| formula | space group | method | states at the Fermi level per eV per atom of its element (Hf 5d) | states at the Fermi level per eV per atom of its element (W 5d) | states at the Fermi level per eV per atom of its element (Cr 3d) |
|---|---|---|---|---|---|
| Hf2WCr3 | R-3m | DFT-r2SCAN | 0.27 | 0.24 | 0.50 |